When strontium orthogermanate in P2$_1$/c is calculated with HSE06, the formation energy per atom is -2.6 eV atom⁻¹.
We ran LDA on BaScAgSe$_3$ (barium scandium silver selenide) in P2$_1$/m (remark: doubtful: it includes the strain energy of another functional's geometry) and found that its formation energy per atom is -1.6 eV atom⁻¹.
When an atomically thin sheet of S$_7$SeSn$_2$Zr$_2$ in Pm (1-layer slab) is calculated with r2SCAN+rVV10, the formation energy per atom is -1.1 eV atom⁻¹.
We ran PBEsol on the V-Cr-Al compound V$_3$Cr$_2$Al$_2$ in R$\bar{3}$m and found that its formation energy per atom is -0.1 eV atom⁻¹.
We ran LDA on γ-CuMoO4 in P-1 (remark: doubtful: it includes the strain energy of another functional's geometry) and found that its formation energy per atom is -1.6 eV atom⁻¹.
When In7Te10 in R32 is calculated with HSE06 (remark: doubtful: it includes the strain energy of another functional's geometry), the formation energy per atom is -0.4 eV atom⁻¹.
When yttrium hypocarbide electride is calculated with optB86b-vdW (remark: doubtful: it includes the strain energy of another functional's geometry), the formation energy per atom is -0.4 eV atom⁻¹.
We ran TM on HfCoPt2 in P4/mmm and found that its formation energy per atom is -0.8 eV atom⁻¹.
When ordered Ge$_{0.4}$Si$_{0.6}$ in C2/c is calculated with r2SCAN, the formation energy per atom is 0.0 eV atom⁻¹.
We ran PBEsol on the La-Sc-Rh compound LaSc$_5$Rh$_4$ in P4/mmm and found that its formation energy per atom is -0.8 eV atom⁻¹.
When Hf2TiS5Se in Cm is calculated with SCAN+rVV10, the formation energy per atom is -1.7 eV atom⁻¹.
We ran vdW-DF3-opt2 on SrCu$_3$Ge$_2$ (strontium copper germanide) in C2/m (remark: doubtful: it includes the strain energy of another functional's geometry) and found that its formation energy per atom is -0.3 eV atom⁻¹.
When a sheet of V2MoS6 in C2/m (1 layer) is calculated with mBEEF (remark: doubtful: it includes the strain energy of another functional's geometry), the formation energy per atom is -0.8 eV atom⁻¹.
When Y5S6 in C2/m is calculated with HSE06 (remark: doubtful: it includes the strain energy of another functional's geometry), the formation energy per atom is -2.3 eV atom⁻¹.
When Zr2ZnIn in Pmmm is calculated with HSE06 (remark: doubtful: it includes the strain energy of another functional's geometry), the formation energy per atom is -0.3 eV atom⁻¹.
We ran r2SCAN+D3(BJ) on an atomically thin sheet of InS$_3$Si in C2/m (1-layer slab) and found that its formation energy per atom is -0.7 eV atom⁻¹.